DFT results

[DFT-r2SCAN] perovskite-type YRh3B (Pm-3m): real part of the dielectric constant at a wavelength of 633 nm = 13, dielectric loss factor ε″ at 633 nm wavelength = 30
[DFT-r2SCAN] CuNiMnSe4 (Imma, no. 74): enthalpy of formation = -0.48 eV/atom
[DFT-r2SCAN] MgAlVS4 (Imma): shortest Al–S distance = 2.41 angstrom, shortest Mg–S distance = 2.41 angstrom, shortest V–S distance = 2.45 angstrom
[DFT-r2SCAN] Heusler CeAu2In: small-sphere absorption in water over the 400–700 nm range = 25 μm²/μm³, small-sphere absorption in water over the 700–1350 nm range = 4.0 μm²/μm³
[r²SCAN+rVV10] SrYTe2 (R-3m, no. 166): resistivity–mean free path product along the worst axis = 30.8 ×10⁻¹⁶ Ω m²
[DFT-HSE06] RbCaSbBr6 (P312, no. 149): calculated Eg (direct) = 3.73 eV, calculated band gap in the presence of spin-orbit coupling = 3.44 eV, calculated SOC-corrected minimum direct gap = 3.44 eV
[DFT-r2SCAN] Ni4PtCu (Cmmm): average net Bader charge per Ni atom = 0.11 e, average net Bader charge per Pt atom = -0.68 e, average net Bader charge per Cu atom = 0.24 e
[DFT-r2SCAN] Ca6As2ON (P4/mmm): volume = 20.8 Å^3/atom